First-principles data

Crystal & System & Theory & Remark & Result \\
\hline
β-Si3N4(0001) surface with 6.0 OH groups and 6.0 NH groups per nm² & etch step (*N)2(*NH)SiF + HF(g) + NH3(g) → (*N)(*NH)SiF2 + *NH + NH3(g) (HF breaking the Si-N back bond (to *N), with NH3 as the proton's relay), simulation box with 1.50 nm² in-plane area & transition-state theory on rev-vdW-DF2//r2SCAN+rVV10 & r2SCAN+rVV10 missed its lab check on barriers; the products lie above the transition state; the surface is metastable, as it has a lower form & log10 of the rate constant of crossing the barrier in s⁻¹ (from the adsorbed state, 25 °C) -4.7; log10 of the rate constant of crossing the barrier in s⁻¹ (from the adsorbed state, 250 °C) 2.7; log10 of the rate constant of crossing the barrier in s⁻¹ (from the adsorbed state, 600 °C) 6.7 \\
La on W's site in amorphous W2N & mean over sites & PBEsol on r2SCAN geometries & not checked against measurements; a learned potential made the glass; only 1 site gave a value; sites were chosen for an easy hop of the host's atom & binding energy to a neighbouring W vacancy (positive if they attract) 1.41 eV \\